compound  functional  remark  static relative permittivity
amorphous Sn61Zn30In9 oxide  DFT-r2SCAN  a learned potential made the glass  14.2
amorphous Zr56Hf44 oxynitride with 50% N  DFT-r2SCAN  a learned potential made the glass  28.4
melt-quenched amorphous SnO2-In2O3-Al2O3 (molar ratio 66.7:24:9.3)  DFT-r2SCAN  a learned potential made the glass  15.3
melt-quenched amorphous SiO2-B2O3-Al2O3-La2O3 (molar ratio 78:11:7.9:3)  DFT-r2SCAN  a learned potential made the glass  4.54
melt-quenched amorphous In2O3-SnO2 (47.3 mol% SnO2, balance In2O3)  DFT-r2SCAN  a learned potential made the glass  14.8
melt-quenched amorphous Sb42Se32Te20Ge6  DFT-r2SCAN  a learned potential made the glass  36.2
melt-quenched amorphous Al2O3-Y2O3-SrO (molar ratio 47.4:28.1:24.6)  DFT-r2SCAN  a learned potential made the glass  11.4
melt-quenched amorphous SiO2-doped HfO2 (10 mol% SiO2)  DFT-r2SCAN  a learned potential made the glass  17.3
melt-quenched amorphous ZrO2-Lu2O3 (molar ratio 88.3:11.7)  DFT-r2SCAN  a learned potential made the glass  21.5
melt-quenched amorphous SnO2-SiO2-In2O3-Ga2O3 (molar ratio 49.7:29.1:10.9:10.3)  DFT-r2SCAN  a learned potential made the glass  11.9
amorphous Hf31Al30Si21Y18 oxide  DFT-r2SCAN  a learned potential made the glass  12.1
amorphous Hf53Mg47 oxynitride with 15% N  DFT-r2SCAN  a learned potential made the glass  17.3
amorphous Ge32Se58S10  DFT-r2SCAN  a learned potential made the glass  7.78
amorphous Sn49In29Al22 oxide  DFT-r2SCAN  a learned potential made the glass  14.3
melt-quenched amorphous SiO2-Al2O3-B2O3-ZnO (molar ratio 42.1:18.4:13.2:26.3)  DFT-r2SCAN  a learned potential made the glass  6.14
amorphous Hf46Al44La5Si5 oxide  DFT-r2SCAN  a learned potential made the glass  14.0